Q: What does LDA give for a (010) film of Ca2AlSi (about 11 Å thick (on the ordered crystal's own axes), with Zr for the outermost Ca)?
A: The E_vac − EF is 3.79 eV.

Q: What does HSE06 give for the (1 0 0) surface plane of tetragonal CuIn5 (I4/mcm) (3.5 Å film) (remark: doubtful: it includes the strain energy of another functional's geometry)?
A: The surface energy σ is 0.55 J/m².

Task: estimate the HSE06 result for rhombohedral Ba3As2O8 (R-3m).
Answer: calculated largest energy gap near the Fermi level 6.196 eV and calculated gap between the highest occupied and lowest unoccupied levels 6.196 eV

Q: What does PET-OMat-S (machine-learned potential) give for hexagonal CoMoP2 (P6_3/mmc)?
A: The volume per atom is 13.2 Å³/atom.

Task: estimate the r²SCAN+SOC result for the Ga_In defect in cubic PdNi4In (F-43m) (1 in 4).
Answer: ΔE_sub 0.25 eV

Q: What does GGA-PBEsol give for trigonal KCrOsO6 (P312) (remark: not the ground state; doubtful)?
A: The formation energy per atom is -1.49 eV atom⁻¹.

Task: estimate the GGA-PBEsol result for monoclinic Cu2AlS3 (Cm).
Answer: density of states N(E) averaged over approximately EF ± 0.4 eV 0.508 states/eV per atom

Q: What does r²SCAN give for monoclinic Zr5Se2S2 (C2/m)?
A: The formation energy per atom is -1.38 eV atom⁻¹.

Task: estimate the r²SCAN result for the (10-10) surface plane of hexagonal Sr2Zn6Ga3 (P-62m) (20.0 Å film).
Answer: E_vac − EF 3.22 eV

Task: estimate the GGA-PBEsol result for Ta5W4Cu (P4/mmm) (remark: without LO-TO splitting).
Answer: highest Γ-point phonon frequency 197 cm^-1

Q: What does r²SCAN give for the (1 1 0) surface plane of tetragonal Sc3AuGa2 (P4/mmm) (4.8 Å film)?
A: The surface energy σ is 1.25 J/m².

Q: What does HISS+SOC give for the (1 1 0) surface plane of tetragonal ordered ScAs0.5Sb0.5 (P4/mmm) (11.2 Å film) (remark: doubtful)?
A: The calculated minimum direct band gap is 0.222 eV.

Q: What does rev-vdW-DF2 give for a (10-10) film of InBiO2 (about 9 Å thick (on the ordered crystal's own axes), with As for the outermost Bi)?
A: The density of states N(E) averaged over approximately EF ± 0.2 eV is 0.259 states/eV per atom.

Q: What does r²SCAN give for the (1 1 0) surface plane of monoclinic GaTaO4 (C2/m) (10.8 Å film)?
A: The surface energy σ is 0.89 J/m².

Q: What does r²SCAN+D3(BJ) give for a freestanding sheet of monoclinic Zr3S2Se3Te (Cm) (1 layer)?
A: The formation energy per atom is -1.50 eV atom⁻¹.

Q: What does r²SCAN give for monoclinic KCN4HO5 (Cc)?
A: The lattice parameter along the a axis is 13.63 angstrom, the unit-cell edge length b is 6.119 angstrom and the c is 9.479 angstrom.

Q: What does PET-OMat-S (machine-learned potential) give for the (10-10) surface of Ca3Mg3In2Ga (P-62m) (20.6 Å film)?
A: The surface energy σ is 0.73 J/m².

Task: estimate the LDA result for the (11-20) surface plane of trigonal SrGeTeO6 (P312) (7.6 Å film).
Answer: CBM depth below vacuum 5.29 eV

Task: estimate the r²SCAN result for the Co_Fe defect in orthorhombic RuFeP2 (Pmc2_1) (1 in 8) (remark: doubtful).
Answer: density of states N(E) averaged over approximately EF ± 0.4 eV 0.363 states/eV per atom, spin polarization around the Fermi energy -6.29 %, total spin magnetic moment of the cell 0.103 Bohr magnetons and largest local spin magnetic moment μ_spin 0.666 Bohr magnetons

Q: What does PET-OMat-S (machine-learned potential) give for the (100) surface of HfNi2Si2 (I4/mmm) (3.7 Å film)?
A: The surface energy σ is 1.98 J/m².

Q: What does PBEsol+U+SOC give for InSb-I?
A: The calculated gap between the highest occupied and lowest unoccupied levels is 0.000 eV.

Task: estimate the GGA-PBEsol result for a (101)-oriented film of Ti2Pd (about 12 Å thick, with Mg for the outermost Ti).
Answer: mean nearest-neighbor separation 2.676 angstrom, thickness between the outermost atoms 10.96 angstrom and nearest-neighbor distance between a substituted site and the rest of the film 2.743 angstrom

Task: estimate the r²SCAN result for the (110) surface of La3GaO (P4/mmm) (5.3 Å film).
Answer: density of states N(E) averaged over approximately EF ± 0.2 eV 0.816 states/eV per atom

Task: estimate the HSE06 result for the (110) surface of In2GeTe (I-42d) (9.0 Å film).
Answer: calculated minimum direct band gap 1.317 eV

Q: What does vdW-DF give for S substituting for I in Na2TcI6 (R-3) (1 in 24)?
A: The density of states N(E) averaged over approximately EF ± 0.4 eV is 0.744 states/eV per atom.

Task: estimate the r²SCAN+SOC result for the (110) surface of Hf2MoPtSi2 (Pmc21) (10.1 Å film).
Answer: surface energy σ 2.51 J/m²

Task: estimate the r²SCAN+rVV10 result for monoclinic Ni2PtF8 (C2/m) (remark: not the ground state; doubtful).
Answer: hole effective mass (harmonic mean over directions) 7.026 mₑ

Task: estimate the PET-OMat-S (machine-learned potential) result for tetragonal Mo3Ge2Si4 (I4/mmm).
Answer: formation energy per atom -0.34 eV atom⁻¹

Task: estimate the LDA result for the (1 0 0) surface plane of tetragonal TiCo4Ge6 (I-42m) (9.1 Å film).
Answer: magnetization M 0.15 μB/atom

Task: estimate the OFR2 result for the Cr_Al defect (next to 6 Al and 8 Ru) in tetragonal Ru2Al3 (I4/mmm) (1 in 15) (remark: doubtful: it includes the strain energy of another functional's geometry).
Answer: ΔE_sub 1.58 eV

Task: estimate the HSE06 result for the (1 0 0) surface plane of tetragonal ordered CdSe0.8Te0.2 (I-4) (9.7 Å film).
Answer: surface energy σ 0.59 J/m²

Task: estimate the HSE06+D3(BJ) result for a freestanding sheet of monoclinic TaSnS4 (C2/m) (1 layer) (remark: doubtful).
Answer: E_vac − EF 5.60 eV